According to SevenNet-l3i5 (machine-learned potential), a Ge-for-Zn substitution in zinc-blende ZnS in F-43m (1/16 substitution) has a substitution energy of 2.00 eV. At the hybrid DFT (HSE06) level, tetragonal zirconium iron silicide (ZrFe4Si2) in P4_2/mnm shows a total magnetic moment per atom of 1.57 μ_B/atom. At the vdW-DF3-opt1 level, a neutral Se-on-Mo antisite defect (next to 2 S, 2 Se and 2 Te) in triclinic ordered MoS0.25Se0.75Te in P1 (vs. pure elements, 24 atoms/cell) (remark: doubtful: it includes the strain energy of another functional's geometry) shows a ΔE_f of 4.01 eV. According to sX-LDA, tetragonal CZTS in I-42m has a calculated largest energy gap near the Fermi level of 1.349 eV and a calculated E_gap (HOMO-LUMO) of 1.349 eV.